Relaxed structures from a DFT study of interstitial Cl near the interface of SiO2 on Si3N4

They can include metastable forms and reference structures, such as a clean host or a free molecule. Learned potentials proposed many of the starting structures, and made any amorphous part.

A periodic cell (ClH22N162O150Si194, net moment 1 μB), relaxed in HSE06:
529
Lattice="11.3 11.3 0 -11.3 11.3 0 0.0291 0.0511 25.4063" pbc="T T T"
O -5 10.147 0.146
O 6.312 10.154 0.144
Si -4.438 8.626 0.243
Si 6.874 8.632 0.226
Si -8.081 9.734 0.316
Si 3.213 9.734 0.309
O -0.809 10.585 0.328
O -2.302 17.189 0.339
N 1.772 17.785 0.338
O -2.306 5.913 0.374
N 1.792 6.476 0.36
N -0.584 7.87 0.44
O 10.473 10.605 0.366
N -0.597 19.204 0.443
Si -1.677 2.256 0.715
Si -1.664 13.544 0.701
O 4.989 5.933 0.809
N -7.112 8.369 0.821
N 4.192 8.376 0.815
O 4.992 17.225 0.796
N 1.676 9.27 0.881
O -0.214 14.244 0.942
N 1.676 20.583 0.885
O -0.227 2.952 0.962
Si 1.141 2.026 1.071
N -7.52 11.149 1.1
N 3.779 11.147 1.09
Si 1.158 13.325 1.07
Si -5.197 16.098 1.11
Si 6.124 16.103 1.092
N -3.009 3.105 1.307
Si 3.466 3.83 1.341
Si -5.79 10.913 1.293
Si 5.511 10.917 1.286
N -2.991 14.396 1.301
Si 3.475 15.144 1.336
Si -1.295 6.621 1.417
Si -1.302 17.923 1.387
N -5.032 12.342 1.63
N 6.263 12.347 1.629
O -8.755 13.841 1.687
O 2.555 13.853 1.696
N 5.083 14.823 1.735
N -4.674 7.968 1.83
N 6.638 7.973 1.815
N -2.038 12.169 1.839
N -6.226 14.816 1.75
Si -0.68 11.128 1.887
Si 10.61 11.139 1.918
N 9.256 12.187 1.862
N -0.101 5.515 2.013
Si 1.519 6.138 1.98
N -0.107 16.819 1.994
Si 1.512 17.446 1.963
Si -3.524 12.901 2.084
Si 7.766 12.909 2.095
N 0.672 0.889 2.231
N 0.677 12.184 2.22
N 2.706 4.965 2.347
N 2.703 16.278 2.336
N -4.194 5.291 2.438
Si -6.268 8.419 2.378
Si 5.041 8.424 2.37
N -4.194 16.585 2.435
Si 1.306 9.197 2.578
Si 1.302 20.505 2.581
Si -5.782 13.457 2.736
Si 5.511 13.465 2.731
Si -3.272 3.903 2.816
N -6.094 10.057 2.808
N 5.209 10.061 2.8
Si -3.264 15.198 2.806
N -2.152 7.115 2.903
H -1.026 9.056 2.948
N -0.316 9.773 2.857
Si -7.543 11.022 2.894
Si 3.758 11.022 2.886
Si -3.906 18.229 2.947
N -2.155 18.409 2.884
H -1.023 20.353 2.941
N -0.317 21.078 2.877
Si -3.907 6.93 2.956
N 1.474 7.548 3.086
N 1.471 18.852 3.076
N -4.224 13.853 3.417
N 7.064 13.858 3.426
Si -0.326 15.926 3.45
Si -0.325 4.622 3.465
H 3.619 6.904 3.461
N -8.917 10.189 3.52
N 2.385 10.187 3.513
H 3.621 18.188 3.466
N -6.992 12.566 3.644
N 4.303 12.567 3.636
N -1.814 3.851 3.747
N -6.899 7.486 3.688
N 4.411 7.488 3.679
N 0.868 14.729 3.737
N -1.811 15.153 3.741
Si 0.707 1.699 3.839
N 0.871 3.429 3.752
Si 0.703 12.997 3.83
Si 2.371 15.544 3.845
Si 2.374 4.242 3.859
H -1.571 1.882 4.109
H -1.575 13.179 4.107
N -0.837 1.287 4.457
Si -1.649 6.72 4.537
N -0.839 12.584 4.45
Si -1.649 18.023 4.522
N -0.142 6 4.649
N -4.48 7.384 4.58
N 6.823 7.387 4.572
N -0.143 17.302 4.635
N 2.414 5.67 4.738
Si 1.341 6.92 4.731
N 2.409 16.968 4.73
Si 1.34 18.222 4.72
N -9.342 12.444 4.91
N 1.954 12.443 4.903
N 3.427 3.525 4.999
N 3.423 14.825 4.988
N -2.869 5.558 5.112
Si -9.41 10.72 5.105
Si 1.89 10.718 5.099
Si -7.778 13.162 5.112
Si 3.518 13.162 5.104
N -2.866 16.862 5.106
Si -6.062 7.203 5.157
Si 5.242 7.206 5.154
H -3.883 13.768 5.202
H 7.416 13.764 5.207
Si -2.274 4.026 5.464
Si -2.273 15.329 5.457
N 0.323 10.409 5.671
N 0.323 21.715 5.678
N -2.04 7.779 5.847
Si -1.019 11.605 5.778
Si 10.281 11.61 5.785
N -2.038 19.085 5.834
Si -3.521 6.852 5.92
Si -3.516 18.156 5.914
Si 3.311 4.989 5.963
N 4.871 5.664 6.015
N -3.238 14.018 5.96
N 8.063 14.012 5.965
Si 3.304 16.287 5.956
N 4.865 16.961 6.014
N 1.857 7.696 6.217
N -8.233 10.141 6.243
N 3.069 10.141 6.237
N 1.854 18.996 6.21
N -2.383 10.679 6.271
N 8.918 10.683 6.274
H -0.464 5.015 6.377
H -5.752 10.665 6.427
H 5.551 10.669 6.42
H -0.461 16.315 6.371
N 5.061 8.273 6.55
N -6.243 8.271 6.55
N -1.134 4.313 6.663
N -7.124 12.831 6.687
N 4.174 12.832 6.68
N -1.133 15.614 6.657
Si -7.95 8.52 6.795
Si 3.354 8.522 6.798
Si -2.011 9.083 6.893
Si -2.008 20.385 6.887
Si -7.024 11.129 6.973
Si 4.278 11.13 6.967
N -0.574 0.85 7.324
N -0.572 12.145 7.316
N 2.288 5.167 7.375
N -4.304 6.553 7.393
Si 0.351 10.634 7.378
N 2.28 16.466 7.368
Si -5.505 16.572 7.427
Si 5.79 16.569 7.427
N -4.298 17.856 7.388
Si 0.35 21.939 7.384
Si -3.832 13.789 7.549
Si 7.468 13.788 7.553
N -5.237 14.843 7.649
N 6.062 14.841 7.649
Si 1.836 6.79 7.744
N -3.613 9.16 7.731
N 7.691 9.16 7.731
Si -3.326 10.893 7.742
Si 7.977 10.894 7.746
Si 1.829 18.089 7.737
Si -4.979 8.133 7.844
Si 6.325 8.134 7.845
N -0.545 9.279 7.949
N -4.507 12.17 7.913
N 6.793 12.168 7.915
N -0.546 20.582 7.948
N -9.671 11.509 8.141
N 1.629 11.504 8.136
Si -6.622 13.846 8.087
Si 4.676 13.844 8.083
Si -1.047 3.795 8.25
Si -1.047 15.093 8.243
N 0.587 3.158 8.271
N 3.171 7.69 8.327
N 0.585 14.454 8.266
N 3.163 18.988 8.322
Si 0.531 1.495 8.412
Si 0.532 12.79 8.406
N -2.373 2.715 8.508
N -2.371 14.011 8.502
Si 1.96 4.062 8.631
Si 1.956 15.361 8.625
N -7.089 10.843 8.7
N 4.213 10.841 8.693
N 4.91 5.543 8.846
N 4.902 16.839 8.843
N 0.588 6.947 8.94
N -8.032 14.386 8.882
N 3.264 14.384 8.875
N 0.583 18.247 8.935
N -2.425 11.157 9.179
N 8.874 11.161 9.185
Si -5.639 11.669 9.232
Si 5.66 11.668 9.231
Si 0.24 8.6 9.296
Si 0.238 19.9 9.295
Si 4.305 7.015 9.439
Si -8.71 10.969 9.431
Si 2.592 10.966 9.426
Si 4.297 18.312 9.433
N -5.684 8.143 9.455
N 5.623 8.146 9.46
N -1.075 4.858 9.594
Si -1.89 12.751 9.573
Si 9.409 12.755 9.579
N -1.079 16.157 9.587
H -6.018 16.283 9.603
H 5.274 16.282 9.602
N -6.205 13.157 9.707
N 5.091 13.155 9.702
N 1.692 9.545 9.858
N 1.688 20.847 9.858
N -0.212 1.265 9.969
N -0.211 12.559 9.963
H -1.918 4.824 10.147
H -1.921 16.118 10.142
N 1.715 4.831 10.163
Si 0.252 5.739 10.203
N 1.709 16.129 10.157
Si 0.247 17.038 10.197
N -4.833 10.645 10.288
N 6.466 10.649 10.294
Si -7.734 13.595 10.414
Si 3.561 13.592 10.408
Si -3.248 11.175 10.668
Si 8.05 11.18 10.675
N -8.893 12.294 10.665
N 2.407 12.289 10.66
Si -5.43 9.135 10.833
Si 5.875 9.137 10.84
N -0.39 8.676 10.889
N -0.395 19.977 10.887
N 3.874 6.489 11.031
H -2.494 7.034 11.036
N -2.857 12.87 10.969
N 8.442 12.876 10.976
N 3.865 17.788 11.024
H -2.501 18.337 11.044
Si 2.935 5.021 11.347
Si 2.929 16.318 11.341
Si 0.652 0.856 11.368
Si 0.653 12.149 11.363
Si 1.18 9.205 11.458
Si 1.174 20.508 11.456
N -7.624 14.776 11.708
N 3.666 14.77 11.703
N -0.124 6.25 11.839
Si -1.321 7.534 11.766
N -0.13 17.549 11.834
Si -1.325 18.836 11.767
O -4.248 8.74 11.91
O 7.059 8.745 11.916
N -6.825 9.167 11.9
N 4.483 9.165 11.912
N -2.592 10.751 12.221
N 8.71 10.758 12.227
Si -7.532 7.633 12.304
Si 3.775 7.631 12.316
N -10.349 10.672 12.266
N 0.958 10.669 12.267
N 2.047 8.011 12.393
N 2.042 19.311 12.387
Si -2.215 12.463 12.48
Si 9.086 12.47 12.486
N -0.509 1.59 12.591
N -0.51 12.88 12.584
O 2.243 5.417 12.775
O 2.237 16.714 12.769
Si 1.162 6.614 12.93
O -5.687 16.037 12.945
O 5.6 16.031 12.925
Si 1.158 17.913 12.922
Si -3.857 9.931 12.989
Si 7.447 9.937 12.996
N -5.206 11.057 13.019
N 6.097 11.059 13.028
Si 4.524 14.827 13.246
N -1.687 8.16 13.316
Si -6.682 10.237 13.299
Si 4.625 10.235 13.312
Si -6.768 14.834 13.253
N -1.68 19.465 13.32
H -1.12 8.976 13.519
O -8.027 11.12 13.5
O 3.276 11.113 13.511
H -1.111 20.281 13.516
O -5.89 13.536 13.584
O 5.41 13.537 13.585
N -6.637 7.05 13.736
O -3.259 12.936 13.655
O 8.043 12.94 13.664
N 4.667 7.051 13.754
Si -9.586 10.744 13.784
Si 1.715 10.739 13.787
Si -5.289 5.956 13.9
O -3.842 6.745 13.878
Si -4.787 12.44 13.941
Si 6.514 12.443 13.949
Si -5.277 17.264 13.919
O -3.833 18.059 13.892
Si 0.121 1.88 14.13
Si 0.116 13.168 14.124
O 1.182 3.086 14.2
O 1.17 14.38 14.196
O 0.848 6.882 14.508
Si -2.89 7.934 14.511
O 0.844 18.183 14.5
Si -2.877 19.247 14.522
O 3.6 3.733 14.61
N -3.729 9.436 14.638
N 7.579 9.446 14.645
O -10.358 11.868 14.61
O 0.942 11.863 14.612
O 3.59 15.023 14.602
O 1.526 9.422 14.671
O 1.53 20.724 14.663
N -6.447 9.543 14.88
N 4.862 9.545 14.897
O -1.044 2.145 15.194
Si -6.773 7.915 15.225
Si 4.529 7.918 15.244
O -1.059 13.417 15.179
O -5.103 5.156 15.308
O -5.074 16.471 15.329
Si 2.247 3.291 15.418
Si 2.235 14.589 15.412
Si 1.545 19.319 15.44
Si 1.541 8.02 15.452
O -4.901 11.826 15.453
O 6.4 11.832 15.463
Si -5.013 10.188 15.615
Si 6.297 10.194 15.628
O 3.06 7.63 15.827
O 3.061 18.921 15.811
O -2.194 7.748 15.953
O -2.18 19.077 15.967
O -8.87 13.177 16.242
O -5.656 7.398 16.309
O 5.64 7.4 16.334
O 2.411 13.182 16.252
O 1.525 15.673 16.438
O 1.536 4.365 16.456
Si -4.971 5.964 16.697
Si -4.948 17.278 16.72
Si -1.051 1.978 16.793
O -0.8 5.78 16.816
Si -1.07 13.282 16.78
O -0.786 17.124 16.843
O 0.827 8.238 16.875
O 0.841 19.538 16.864
Si -2.004 6.772 17.224
O -5.154 9.963 17.225
O 6.175 9.969 17.242
O -2.557 12.841 17.157
O 8.759 12.844 17.166
O 0.099 0.957 17.26
O -3.481 6.084 17.323
O 0.082 12.279 17.279
Si -1.986 18.12 17.253
Si 0.212 4.66 17.392
Si -9.596 12.194 17.364
Si 1.686 12.2 17.377
Si 0.205 15.967 17.377
O -3.463 17.429 17.356
O -0.71 3.356 17.522
O -9.307 10.574 17.472
O 1.953 10.577 17.484
O -0.749 14.682 17.469
O -5.804 16.421 17.746
O 5.454 16.432 17.727
Si 1.209 9.252 18.095
Si 1.226 20.557 18.077
O -6.607 14.093 18.392
O 4.675 14.092 18.381
Si -3.325 13.072 18.547
Si 7.968 13.107 18.538
O -1.638 7.484 18.646
Si -5.468 10.76 18.606
Si 5.853 10.772 18.621
O -4.015 14.536 18.61
O 7.263 14.563 18.561
O -0.221 9.68 18.729
O -4.461 11.985 18.702
O 6.843 12.01 18.712
O -9.029 12.869 18.726
O 2.272 12.857 18.738
Si -5.485 15.207 18.744
Si 5.788 15.218 18.723
O -1.611 18.847 18.669
O -0.209 21.037 18.659
O -6.915 11.462 18.765
O 4.394 11.454 18.756
O 0.581 5.089 18.891
O 0.595 16.342 18.881
Si -7.468 12.941 19.137
Si 3.836 12.93 19.136
O 2.086 8.409 19.193
O 2.061 19.69 19.195
Si -1.327 8.815 19.538
Si -1.289 20.203 19.529
O -2.246 12.763 19.699
O 9.033 12.847 19.713
O -2.75 9.533 19.765
O 8.577 9.589 19.782
O -5.273 9.811 19.91
O 6.06 9.851 19.946
O 3.813 6.553 20.178
O -5.557 15.931 20.18
O 5.726 15.934 20.161
O 3.808 17.858 20.231
Si 0.725 4.97 20.492
Si 2.493 7.468 20.468
Si 0.729 16.206 20.478
Si 2.465 18.753 20.479
O 1.822 3.806 20.724
O -7.392 13.405 20.68
O 3.94 13.382 20.682
O 1.867 15.084 20.706
Si -3.943 9.805 20.839
O 1.302 6.439 20.913
Si 7.395 9.846 20.87
O 1.284 17.694 20.901
O -0.703 8.707 21.045
O -0.603 20.211 21.009
Si 4.815 5.615 21.061
Si 4.822 16.903 21.084
Si -2.335 12.235 21.224
Si 8.972 12.337 21.244
O -0.648 15.683 21.22
O -0.656 4.558 21.289
Si 3.116 3.241 21.509
O -3.643 11.283 21.476
O 7.708 11.322 21.515
Si 3.144 14.516 21.511
O -1.064 11.312 21.582
O 10.294 11.482 21.586
O 2.877 8.434 21.722
O 2.823 19.747 21.72
O 3.976 4.545 21.947
O -2.366 2.448 22.04
O -5.526 6.518 21.988
O 5.736 6.573 21.954
O -4.052 8.684 21.999
O 7.286 8.695 22.014
O -2.345 13.628 22.039
O 4.001 15.815 21.967
Si -0.465 9.918 22.127
Si -0.41 21.389 22.132
O 1.112 10.231 22.354
O -10.129 10.352 22.39
Si -1.268 3.573 22.465
Si -1.279 14.781 22.454
O 2.648 13.738 22.811
O -8.654 13.768 22.822
Cl -0.974 18.084 22.837
Si -4.508 7.388 22.879
Si 6.763 7.402 22.864
O -0.03 2.698 23.001
Si -9.104 9.245 22.968
Si 2.185 9.188 22.964
O -0.031 13.96 23.047
O -3.226 6.479 23.284
O -3.322 17.682 23.271
O -1.167 9.443 23.498
O -1.141 20.947 23.5
Si 1.391 2.945 23.687
O -1.966 4.345 23.708
Si 1.406 14.227 23.69
O -2.064 15.523 23.678
O 1.459 15.904 23.745
O 1.444 4.621 23.765
O 1.275 8.136 23.801
O 1.269 19.511 23.808
O 3.669 6.54 24.022
O 3.662 17.848 24.017
O -8.055 9.832 24.069
O 3.21 9.822 24.062
Si -2.977 5.367 24.448
N -5.2 7.786 24.396
N 6.094 7.79 24.389
Si -3.004 16.585 24.455
Si 2.532 5.503 24.598
Si 2.526 16.805 24.586
H -1.762 13.099 24.742
H 9.531 13.122 24.75
O 1.482 1.892 24.916
O 1.523 13.183 24.924
O -4.384 4.765 25.03
Si -6.605 7.167 25.142
Si 4.695 7.167 25.146
Si -1.346 9.265 25.089
O -4.414 16.024 25.051
Si -1.345 20.609 25.067
O 3.348 4.238 25.201
O 3.344 15.544 25.196
O -2.866 8.884 25.349
O 8.434 8.878 25.262
Si 1.072 7.992 25.393
Si 1.06 19.315 25.393
